DFT results

SrTi$_{2}$HfO$_{6}$ in P4/mmm, No. 123; DFT (PBE); N(E) within ~0.2 eV of E$_{F}$: 0.479 states/eV per atom
In$_{3}$AlSb$_{2}$P$_{2}$ in Amm2, No. 38; PET-OMat-S+D3(BJ) (machine-learned potential); min. optical phonon freq. at Γ (imag. as negative): 34.34 cm-1